Task: estimate the r²SCAN shifted to the HSE06 gap result for Sr2Zn3O5 (Immm).
Answer: RI (long-wavelength limit) 1.99, optical dielectric constant 3.95, refractive index at 589 nm 2.05, optical anisotropy Δn in the long-wavelength limit 0.074, birefringence at 589 nm 0.089 and absorption threshold for vertical transitions at α = 1 μm⁻¹ 3.21 eV

Task: estimate the r²SCAN+rVV10 shifted to the HSE06 gap result for UCa2Na3Se6 (C2/m, #12).
Answer: RI (long-wavelength limit) 2.31, optical dielectric constant 5.35, refractive index at 589 nm 2.50, optical anisotropy Δn in the long-wavelength limit 0.082, birefringence at 589 nm 0.118 and absorption threshold for vertical transitions at α = 1 μm⁻¹ 2.71 eV